Li1 Np1 O5 Pb1 (space group C2/c); HSE06; calculated VBM–CBM gap: 2.9 eV
AlNbBr8 (space group Cmcm); HSE06; calculated VBM–CBM gap: 2.4 eV
Cu6 Se2 Te1 (space group C2/c); HSE06; calculated VBM–CBM gap: 0.6 eV
Rb3ZnCl5 (space group I4/mcm); HSE06; calculated VBM–CBM gap: 5.8 eV
Au2 Na1 P2 Rb3 (space group Pm); HSE06; calculated VBM–CBM gap: 1.3 eV
Cs3 La1 Pu2 Te6 (space group C2/m); HSE06; calculated VBM–CBM gap: 2.1 eV
Ag1 Ir1 Y2 (space group P4/mmm); r²SCAN; calculated VBM–CBM gap: 0.0 eV
Au1 Ge4 Ni2 (space group R-3m); r²SCAN; calculated VBM–CBM gap: 0.0 eV
Tl3InO3 (space group P21/m); r²SCAN+rVV10; calculated VBM–CBM gap: 1.1 eV
As2 Ca1 Si1 (space group I-42d); HSE06; calculated VBM–CBM gap: 1.6 eV
Na2 Np2 O7 Sr1 (space group I4/mmm); HSE06; calculated VBM–CBM gap: 2.5 eV
SbH₃C₂O₄F₆ (space group Cc); HSE06; calculated VBM–CBM gap: 5.3 eV
Gd1 K1 Mg1 S3 (space group P2₁/m); HSE06; calculated VBM–CBM gap: 3.7 eV
CsRbSnTeS2 (space group C2/m); r²SCAN+rVV10; calculated VBM–CBM gap: 2.0 eV
As1 Cs1 Se2 (space group Pbca); HSE06; calculated VBM–CBM gap: 2.0 eV
La1 O2 Sb2 U1 Zn2 (space group P4mm); HSE06; calculated VBM–CBM gap: 0.7 eV
Li2 O6 Pd1 Te1 (space group Pnn2); HSE06; calculated VBM–CBM gap: 3.2 eV
CsHfON (space group Pca21); r²SCAN; calculated VBM–CBM gap: 3.7 eV
Ba3 O9 Ru2 Y1 (space group P-3m1); r²SCAN; calculated VBM–CBM gap: 0.0 eV
Mo1 O5 Y2 (space group Pnma); HSE06; calculated VBM–CBM gap: 2.3 eV
As3 La1 Zn3 (space group R-3); HSE06; calculated VBM–CBM gap: 1.1 eV
Sc6TcO12 (space group R-3); r²SCAN; calculated VBM–CBM gap: 0.5 eV
Ni3MnTe8 (space group C2/m); HSE06; calculated VBM–CBM gap: 0.0 eV
Se3 Ti2 (space group C2/m); HSE06; calculated VBM–CBM gap: 0.6 eV